{"formula": "alpha-alumina", "case": "Fe_i, +3 charge state with 1 unpaired e⁻", "xc": "PBEsol (partly with r²SCAN force constants) + T-matrix", "remark": "not checked against measurements; the defect's scattering is probably a little low; a charged defect's resonance can depend on the cell's size; leaves out scattering by the defect's spin or reorientation; sensitive to a small gap between the defect's levels", "lowest resonant phonon-scattering frequency (sharp or broad, from the scattering phase shifts) [THz]": 5.9}
{"formula": "zinc blende boron arsenide", "case": "P_i, in the q = -1 charge state", "xc": "HSE06 (partly with r²SCAN force constants) + T-matrix", "remark": "not checked against measurements; from a small supercell, whose images affect the defect strongly", "lowest resonant phonon-scattering frequency (sharp or broad, from the scattering phase shifts) [THz]": 3.9}